Simulation summary

compound	method	remark	harmonic free energy of adsorption at 10 Pa (200 °C) [eV]	harmonic free energy of adsorption at 10 Pa (300 °C) [eV]	harmonic free energy of adsorption at 10 Pa (400 °C) [eV]
surface-bound Al(N(CH3)2)Cl2 on Al3Ti (110), Al-terminated	RPBE//rev-vdW-DF2	the same calculation in rev-vdW-DF2 missed its lab check on binding energies	0.14	0.42	0.70
SiCl3F adsorbed on Si-terminated MnP-type RhSi(011) (axes b < a < c)	rev-vdW-DF2	this method missed its lab check on binding energies	0.79	1.02	1.26
SiF4 adsorbed on Si-terminated CoSi2(111)	r2SCAN+rVV10//rev-vdW-DF2	the same calculation in rev-vdW-DF2 missed its lab check on binding energies	0.83	1.03	1.24
H2O* on tetragonal MoSi2(110) (Mo/Si termination)	optB88-vdW//rev-vdW-DF2	the same calculation in rev-vdW-DF2 missed its lab check on binding energies	0.36	0.57	0.78
AlCp adsorbed on Al/Co-terminated CoAl(110)	rev-vdW-DF2	this method missed its lab check on binding energies	-1.76	-1.52	-1.28
AlF2I adsorbed on Al-terminated γ-TiAl(110)	optB88-vdW//rev-vdW-DF2	the same calculation in rev-vdW-DF2 missed its lab check on binding energies	-0.94	-0.67	-0.40
cyclo[CH2CH2CH2CH2CHCH] adsorbed on Si/Ti-terminated C54-TiSi2(131) (axes a < b < c)	r2SCAN+rVV10//rev-vdW-DF2	the same calculation in rev-vdW-DF2 missed its lab check on binding energies	0.08	0.37	0.65
SiI2 adsorbed on Cu(111)	RPBE//rev-vdW-DF2	the same calculation in rev-vdW-DF2 missed its lab check on binding energies; some starts fell apart, so it may be short-lived	0.02	0.29	0.55
SiI2 adspecies on the Si termination of NbSi2(10-12)	r2SCAN+rVV10//rev-vdW-DF2	the same calculation in rev-vdW-DF2 missed its lab check on binding energies; the surface itself rearranges; some starts fell apart, so it may be short-lived	-1.50	-1.23	-0.97
ScCl3 adsorbed on Al/Sc-terminated Al3Sc(111)	r2SCAN+rVV10//rev-vdW-DF2	the same calculation in rev-vdW-DF2 missed its lab check on binding energies	-1.75	-1.48	-1.22
AlF3 adsorbed on Ir(111)	optB88-vdW//rev-vdW-DF2	the same calculation in rev-vdW-DF2 missed its lab check on binding energies	-0.03	0.22	0.46
N(CH3)3/W(110)	rev-vdW-DF2	this method missed its lab check on binding energies	0.06	0.31	0.56